α-cristobalite SiO2(101) with 4.9 single silanols per nm², reaction O-Mg(C5H5)* + NH3 → O-Mg(NH2)* + CpH (co-reactant's ligand exchange; following O-H* + MgCp2 → O-Mg(C5H5)* + CpH; the grafted Mg is bonded to one O and one OH of the surface), 1.63 nm² cell
functional: ωB97M-V//r2SCAN+rVV10
remark: not checked against measurements
adsorption energy before reaction (negative if bound): -1.09 eV
reaction energy (from the separated reactants to the separated products, at the best site found): 1.10 eV

Cl-terminated Si(111), reaction AsH3(g) + Cl* → AsH2* + HCl(g) (exchange with a surface group; the two bonds swap partners) at a surface Si atom, cell area 1.15 nm²
functional: r2SCAN+rVV10
remark: not checked against measurements
adsorption energy before reaction (negative if bound): -0.15 eV
reaction energy (from the separated reactants to the separated products): 0.35 eV
reaction energy (from the separated reactants to the adsorbed products, before desorption): 0.17 eV
desorption energy of the gaseous product: 0.19 eV